{"formula": "KCrAs2O7", "sg": "C2, no. 5", "xc": "SevenNet-0 (machine-learned potential)", "average volume per atom [Å³/atom]": 18.4}